Calculated properties

At the r2SCAN on HSE06 geometries level, a pair made of phosphorus replacing silicon and titanium replacing silicon in 4H-CSi (4H polytype, charge 0, spin 1/2, on the quasi-cubic site of Si and the quasi-cubic site of Si, about C1 symmetry) shows a N↑ − N↓ summed over all C atoms of 0.11 electrons, a N↑ − N↓ summed over all P atoms of 0.02 electrons, a N↑ − N↓ summed over all Si atoms of 0.15 electrons and a N↑ − N↓ summed over all Ti atoms of 0.72 electrons.